HSE06 gives CuBeGaSe3 [Cm] a net spin moment of 0.00 μB/atom. r2SCAN+rVV10 predicts that Sn<sub>2</sub>OF<sub>2</sub> [C2/m] has a net spin moment of 0.00 μB/atom. HSEsol gives Hg<sub>3</sub>Mg<sub>8</sub>CaSe<sub>12</sub> [P1] a net spin moment of 0.00 μB/atom. r2SCANh gives Sn<sub>11</sub>SrBa<sub>4</sub>O<sub>16</sub> [Pm] a net spin moment of 0.00 μB/atom. rev-vdW-DF2 gives AsSe<sub>2</sub> [C2/m] a net spin moment of 0.00 μB/atom. r2SCANh gives Bi<sub>8</sub>Ge<sub>5</sub>O<sub>24</sub>C [I-4] a net spin moment of 0.00 μB/atom. r2SCAN predicts that LiSi<sub>3</sub>P<sub>3</sub> [Pmc2<sub>1</sub>] has a net spin moment of 0.00 μB/atom. r2SCAN predicts that AuK<sub>3</sub>Rb<sub>2</sub>As<sub>2</sub> [P6<sub>3</sub>/mmc] has a net spin moment of 0.00 μB/atom. r2SCAN gives Rh<sub>2</sub>CoSe<sub>4</sub> [C2/m] a net spin moment of 0.00 μB/atom. r2SCAN gives Ga<sub>2</sub>Mg<sub>6</sub>Ba [P4/mmm] a net spin moment of 0.00 μB/atom. PBEsol predicts that full-Heusler VMn<sub>2</sub>Ge has a net spin moment of 0.23 μB/atom. r2SCAN predicts that AuGaTe [P-3m1] has a net spin moment of 0.00 μB/atom. r2SCAN predicts that SnGe<sub>7</sub> [P-43m] has a net spin moment of 0.00 μB/atom. r2SCAN predicts that Cu<sub>2</sub>Sr<sub>4</sub>O<sub>7</sub> [P2<sub>1</sub>/c] has a net spin moment of 0.00 μB/atom. r2SCAN gives defect chalcopyrite cadmium gallium telluride a net spin moment of 0.00 μB/atom. r2SCAN predicts that LaMo2O6 [P-31m] (remark: the magnetic order is undecided) has a net spin moment of 0.33 μB/atom. r2SCANh gives RuTi<sub>15</sub>Pb<sub>16</sub>O<sub>48</sub> [I4/mmm] (remark: the magnetic order is undecided) a net spin moment of 0.03 μB/atom. r2SCAN gives Pt<sub>5</sub>Mg<sub>2</sub>Ge [Cmmm] a net spin moment of 0.00 μB/atom. PBEsol gives TiHf<sub>2</sub>N<sub>3</sub> [I4/mmm] a net spin moment of 0.00 μB/atom. r2SCAN+U gives MgGaVO4 [P4_122, tetragonal] a net spin moment of 0.00 μB/atom. r2SCAN gives Ca6GeO8 [Fm-3m] a net spin moment of 0.00 μB/atom. r2SCAN+rVV10 gives Sm16YbZn7Sb32 [I-42m] (remark: 4f moments left out; the magnetic order is undecided) a net spin moment of 0.00 μB/atom. r2SCAN gives MgSc<sub>2</sub>O [R-3m] a net spin moment of 0.00 μB/atom. r2SCAN gives Zr<sub>2</sub>BiO<sub>2</sub> [I4/mmm] a net spin moment of 0.00 μB/atom.